First-principles data

[r2SCAN+rVV10] clean Ge(001)-2×1 at an in-plane strain of −3.0%, neutral In atom on Ge's site, lateral cell area of 1.20 nm² (remark: includes a rearrangement of the surface): average length of the In–host bonds in the third atomic layer, directly beneath a dimer row = 2.77 angstrom
[r2SCAN+rVV10] adsorbate-free 2×1-reconstructed Si(001) surface in a 4-dimer simulation cell, neutral In atom on Si's site, lateral cell area of 1.18 nm²: average bond length between In in the outermost atomic layer and its host neighbors = 2.61 angstrom, mean In–host bond length with In one atomic layer below the topmost layer = 2.67 angstrom, mean host–In bond length for substitutional In in the third atomic layer between the dimer rows = 2.58 angstrom, average length of the In–host bonds in the third atomic layer, directly beneath a dimer row = 2.83 angstrom, average In–host bond length, fourth atomic layer, between dimer rows = 2.56 angstrom, average In–host bond length, fourth atomic layer, beneath a dimer row = 2.62 angstrom